DFT results

At the DFT-r2SCAN level, Zr₃Co₂AuAl₃ intermetallic [P6̄2m] shows an average Bader volume of Zr of 14.7 Å3, an average Bader volume of Co of 20.6 Å3, an average Bader volume of Au of 29.8 Å3 and an average Bader volume of Al of 12.2 Å3.

At the DFT-r2SCAN level, the rhodium indium silicide Rh₂InSi [Pmmn] shows an average Bader volume of Rh of 18.8 Å3, an average Bader volume of In of 18.4 Å3 and an average Bader volume of Si of 9.8 Å3.

According to DFT-r2SCAN, rubidium hydroxide [P2₁/m] has an average Bader volume of Rb of 26.7 Å3, an average Bader volume of O of 20.2 Å3 and an average Bader volume of H of 3.4 Å3.

At the r²SCAN+rVV10 level, C16H18N2 [P-1] shows an average Bader volume of C of 9.9 Å3, an average Bader volume of H of 6.5 Å3 and an average Bader volume of N of 13.6 Å3.

At the DFT-r2SCAN level, La₇Ru₂Sn₂ intermetallic [Imm2] shows an average Bader volume of La of 27.0 Å3, an average Bader volume of Ru of 33.2 Å3 and an average Bader volume of Sn of 42.1 Å3.

According to r²SCAN+rVV10, C₁₅H₁₆ClNO₂S [P1̄] has an average Bader volume of C of 10.1 Å3, an average Bader volume of H of 6.0 Å3, an average Bader volume of O of 16.9 Å3, an average Bader volume of N of 13.2 Å3, an average Bader volume of S of 5.7 Å3 and an average Bader volume of Cl of 31.2 Å3.

According to DFT-r2SCAN, La₂Ni₂Cu₃ intermetallic [C2/m] has an average Bader volume of La of 22.0 Å3, an average Bader volume of Ni of 15.5 Å3 and an average Bader volume of Cu of 16.2 Å3.

At the DFT-r2SCAN level, the palladium ruthenium oxide Pd₂RuO₆ [P4₂/mnm] shows an average Bader volume of Pd of 11.0 Å3, an average Bader volume of Ru of 10.3 Å3 and an average Bader volume of O of 10.6 Å3.

At the DFT-r2SCAN level, the potassium rhenium nitride K₂ReN₃ [Cmcm] shows an average Bader volume of K of 21.7 Å3, an average Bader volume of Re of 14.0 Å3 and an average Bader volume of N of 21.2 Å3.

According to r²SCAN+rVV10, the strontium tin telluride SrSn₄Te₆ [P1] has an average Bader volume of Sr of 20.4 Å3, an average Bader volume of Sn of 27.5 Å3 and an average Bader volume of Te of 42.0 Å3.

At the r²SCAN+rVV10 level, the cesium niobium sulfide Cs₃Nb₂S₁₁ [P2₁/c] shows an average Bader volume of Cs of 37.9 Å3, an average Bader volume of Nb of 12.2 Å3 and an average Bader volume of S of 29.3 Å3.

At the DFT-r2SCAN level, Ti₃Pd₄Zn₂ intermetallic [C2/m] shows an average Bader volume of Ti of 10.7 Å3, an average Bader volume of Pd of 18.7 Å3 and an average Bader volume of Zn of 13.4 Å3.

At the r²SCAN+U+rVV10 level, CuTa2F12 [P-1] shows an average Bader volume of Cu of 8.7 Å3, an average Bader volume of Ta of 8.7 Å3 and an average Bader volume of F of 14.1 Å3.

At the DFT-r2SCAN level, the strontium ruthenium oxide Sr₃RuO₆ [R3̄] shows an average Bader volume of Sr of 17.4 Å3, an average Bader volume of Ru of 9.5 Å3 and an average Bader volume of O of 16.0 Å3.

According to r²SCAN+rVV10, C₅H₅NO₃SZn [P2₁/c] has an average Bader volume of N of 13.2 Å3, an average Bader volume of H of 5.6 Å3, an average Bader volume of Zn of 11.2 Å3, an average Bader volume of C of 10.5 Å3, an average Bader volume of O of 16.3 Å3 and an average Bader volume of S of 13.5 Å3.

According to r²SCAN+rVV10, the barium zinc phosphide Ba₂ZnP₂ [Ibam] has an average Bader volume of Ba of 28.7 Å3, an average Bader volume of Zn of 13.5 Å3 and an average Bader volume of P of 35.1 Å3.

According to DFT-r2SCAN, the strontium nickel copper arsenide Sr₂NiCu₃As₄ [P4̄m2] has an average Bader volume of Sr of 17.7 Å3, an average Bader volume of Ni of 14.6 Å3, an average Bader volume of Cu of 14.2 Å3 and an average Bader volume of As of 22.5 Å3.

At the DFT-r2SCAN level, WFeNi₂ intermetallic [I4/mmm] shows an average Bader volume of W of 14.2 Å3, an average Bader volume of Fe of 10.6 Å3 and an average Bader volume of Ni of 11.5 Å3.

At the r²SCAN+U level, Ca₄Al₃CrSiBO₁₄ [P1] shows an average Bader volume of Ca of 12.1 Å3, an average Bader volume of Al of 3.5 Å3, an average Bader volume of Cr of 8.2 Å3, an average Bader volume of Si of 2.8 Å3, an average Bader volume of B of 1.3 Å3 and an average Bader volume of O of 15.6 Å3.

According to DFT-r2SCAN, the gadolinium lutetium oxide Gd₃Lu₁₃O₂₄ [C2] has an average Bader volume of Gd of 15.0 Å3, an average Bader volume of Lu of 12.3 Å3 and an average Bader volume of O of 15.2 Å3.

At the DFT-r2SCAN level, L12 PdAu3 [Pm-3m] shows an average Bader volume of Pd of 15.3 Å3 and an average Bader volume of Au of 17.3 Å3.

At the r²SCAN+rVV10 level, the sodium thallium chloride Na₃TlCl₆ [C2] shows an average Bader volume of Na of 9.0 Å3, an average Bader volume of Tl of 17.6 Å3 and an average Bader volume of Cl of 34.1 Å3.

At the r²SCAN+rVV10 level, the yttrium nickel telluride Y₄NiTe₃ [Cmmm] shows an average Bader volume of Y of 17.1 Å3, an average Bader volume of Ni of 32.0 Å3 and an average Bader volume of Te of 40.3 Å3.

According to DFT-r2SCAN, the lanthanum scandium aluminum sulfide La₂ScAlS₆ [P2₁/c] has an average Bader volume of La of 20.6 Å3, an average Bader volume of Sc of 9.9 Å3, an average Bader volume of Al of 4.7 Å3 and an average Bader volume of S of 26.9 Å3.